First-principles data

[hybrid DFT (HSE06)] O vacancy near the SiO2/GaN interface, polar faces of GaN, 0.7 Å into the amorphous SiO2 from interface 1, the Ga face, (0001), of GaN against SiO2, total charge +1, reaction: H in the O vacancy → the vacancy + H on a nearby anion (remark: one path at one site in one model; not checked against measurements): Ea,fwd = 2.27 eV, ETS − EFS = 1.69 eV, EFS − EIS = 0.58 eV
[r2SCAN+rVV10] Si40C44H60 model of a-SiC:H at 42 at% H, reaction Si-CH3 + HF → Si-F + CH4 of one molecule with one Si-CH3 bond, at one 1.88 Å bond picked for a low transition state, with the attacked Si bonded to 2 C and 2 Si, and the leaving C to 3 H and 1 Si at angles of 108°, 109° and 114° to the bond, in the product (remark: the glass is a bond-switching model): separation between the Si under attack and the incoming molecule's F = 1.64 Å
[DD-PBE0 on HSE06 geometries] diamond cubic Si (Fd-3m), interstitial Ti, charge +1, spin 3/2, about Td symmetry, nucleus: Si with 4 Si at 2.35 to 2.42 Å and 1 Ti at 2.77 Å, 2.77 Å from the atom with the most spin, mean of 6 alike: ∫(ρ↑ − ρ↓) dV over the atom's Voronoi cell = 0.112 electrons
[DFT (PBEsol)] Cu (Fm-3m), randomly distributed H interstitials, defect-to-lattice-site ratio 2.9:100: RMS atomic displacement from lattice sites = 0.02 Å, largest principal strain against the perfect crystal at equal volume (in any cell, uncertain by up to 2 points) = 1.3 %, mean coordination number (CN) of an interstitial with Cu atoms = 6
[PBE0-D3(BJ)//ωB97X-D3(BJ)] the gas-phase dissociative ionization e⁻ + CoCp(CO) → Co(CO) + Cp⁺ + 2 e⁻ (remark: not checked against measurements): thermochemical threshold at 0 K = 12.09 eV
[binary-encounter-Bethe (BEB) theory on Hartree-Fock orbitals with an ωB97M-V threshold] gaseous SnMe2(OMe), name: methoxodimethyltin (remark: not checked against measurements): electron-impact TICS at 8 eV = 0.0843 Å², electron-impact TICS at 10 eV = 0.430 Å², electron-impact TICS at 12 eV = 0.964 Å², electron-impact TICS at 15 eV = 2.17 Å², electron-impact TICS at 20 eV = 5.35 Å², electron-impact TICS at 30 eV = 9.86 Å²
[r2SCAN + Boltzmann transport] V3B4 (Immm) (remark: this method missed its lab check): phonon-limited electrical resistivity along a at 373 K = 12.1 uOhm cm, phonon-limited electrical resistivity along b at 373 K = 15.9 uOhm cm, electrical resistivity due to phonon scattering at 373 K, current along c = 15.0 uOhm cm, directionally averaged electron-phonon resistivity at 373 K = 14.1 uOhm cm
[binary-encounter-Bethe (BEB) theory on Hartree-Fock orbitals with an ωB97M-V threshold] gaseous InFCl, name: chlorofluoroindium (remark: not checked against measurements): electron-impact ionisation rate coefficient for Maxwellian electrons at kT = 2 eV = 1.5e-16 m³/s, electron-impact ionisation rate coefficient for Maxwellian electrons at kT = 3 eV = 1.3e-15 m³/s, electron-impact ionisation rate coefficient for Maxwellian electrons at kT = 5 eV = 9.1e-15 m³/s, electron-impact ionisation rate coefficient for Maxwellian electrons at kT = 10 eV = 4.9e-14 m³/s
[LAK ΔSCF on r2SCAN geometries] amorphous Ga-Zn oxide (Ga:Zn = 5:1), Ga atom (with a share of the trapped electrons; neighbours O at 1.84, 1.95 and 1.95 Å; nearest metal Ga at 2.41 Å; 2.42 Å from the defect) at interstitial H (charge -1; as a hydroxyl; nearest metals Ga at 2.3 Å, Ga at 2.4 Å, Ga at 2.4 Å, Ga at 2.9 Å and Ga at 3.0 Å) (remark: not checked against measurements; a learned potential made the glass; metals trap two of the electrons, and in HSE06 such forms are almost never as stable as charge +1; without the cell's charged background, about 0.2 eV higher per unit of positive charge): core-electron binding energy shift ΔCEBE of Ga 2p from the Ga mean in the defect-free film = -0.88 eV
[hybrid DFT (HSE06)] HfZrO4 (Pc), C on O's site next to a vacancy of O, polar orthorhombic phase, Hf and Zr in alternate (001) planes, charge +3, spin 1/2, on the O site with 1 Hf and 2 Zr at a mean 2.11 Å and the O site with 2 Hf and 1 Zr at a mean 2.11 Å, about C1 symmetry, nucleus: O with 2 Hf at 2.08 to 2.22 Å and 2 Zr at 2.14 to 2.25 Å, 4.23 Å from the atom with the most spin: ¹⁷O A_iso = -8.48 MHz, electron–nuclear dipolar coupling constant T for ¹⁷O (A∥ = A_iso + 2T) = -3.25 MHz, ¹⁷O quadrupole coupling constant = -1.40 MHz, EFG asymmetry parameter η = 0.51, ∫(ρ↑ − ρ↓) dV over the atom's Voronoi cell = 0.018 electrons, s-orbital spin population in the atom's PAW sphere = 0.001 electrons
[LAK on r2SCAN geometries] InGaZnO4 in a low-density amorphous state at 5.53 g/cm³, O atom (neighbours Ga at 1.90 Å (which has 4 O), Ga at 1.95 Å (4 O), Zn at 2.09 Å (4 O), In at 2.31 Å (4 O); 2.86 Å from the defect) at an O vacancy (charge +2; the missing O was bonded to 1 In and 2 Ga; nearest metals In at 2.1 Å, Ga at 2.6 Å, Ga at 2.6 Å, In at 3.3 Å and Zn at 3.4 Å) (remark: such values missed their lab check; a learned potential made the glass; the sign means little, as η is near 1): ¹⁷O NMR quadrupolar coupling parameter C_Q = -2.18 MHz, EFG asymmetry parameter η = 0.97
[B3LYP-D4/C-PCM] first transition state in the aqueous cleavage of the Ge-Ge bond of Ge(GeH3)(OH)2-GeH3 (a cluster model of germanium) by HCl, 3 further explicit waters, etchant at 1 mol/L, its parts already together, direct path with no adduct; at this point: Ge-Cl forms and Ge-Ge breaks: Ge–Ge(leaving group) distance = 3.422 Å, modulus of the imaginary frequency ωi = 31 cm-1, d(Ge–Cl) of the forming bond = 2.219 Å, angle of the bond being formed to the leaving-group bond = 167 °
[r2SCAN on r2SCAN+rVV10 geometries] uncovered (110) face of molybdenum, N atom (in C2H6N; bonded to 2 C, and to 2 Mo of the surface) of the adsorbed product of the step SiMe3(NMe2) → SiMe3* + NMe2*, coverage 0.89 × 10¹⁴ cm⁻² (remark: the product may have lower forms): ground-state Bader charge of N = -1.23 e, final-state partial charge on N from Bader analysis, including the charge of the core hole = -1.20 e, number of electrons gained by the adsorbate on core-hole formation from Bader analysis, which overestimates the charge transfer = 0.58
[rev-vdW-DF2//r2SCAN+rVV10] a-HfO2 slab with 6.7 surface OH per nm², dimethylbis(methylcyclopentadienyl)hafnium adsorbed on a full inhibitor layer of aniline (bound by aniline + OH* → C6H6N* + H2O; 4.2 per nm²), less one molecule per cell,, 1.19 nm² supercell (remark: not checked against measurements; one patch of a glass that a learned potential made): adsorption energy of the intact molecule, negative when bound = -0.72 eV
[PBEsol on rescaled r2SCAN geometries] Ru (P63/mmc), freestanding 0.21 nm thick membrane with (0001) surface orientation, made, 1-atomic-layer slab, [11-20] transport direction, 300 K (remark: not checked against measurements): G_ball/W = 10.3 G₀/nm, ballistic conductance per unit area = 3.77 ×10¹⁵ S/m², per-area ballistic conductance ratio (G/A)/(G/A)_bulk = 2.56, CRTA conductivity divided by the bulk value at identical τ = 2.74, majority-spin ballistic conductance fraction G_maj/(G_maj + G_min) = 42 %
[DFT (r2SCAN)] zinc blende Si0.5Ge0.5, V_Si–H_i center, an ordered alloy, charge +1, atom: Si with 4 Ge at 2.40 to 2.44 Å, 3.8 Å from the defect (remark: leaves out electrons in basins with no nucleus): ground-state Bader charge of Si = 0.32 e, shift in the QTAIM atomic charge of Si from its value in the defect-free crystal = -0.03 e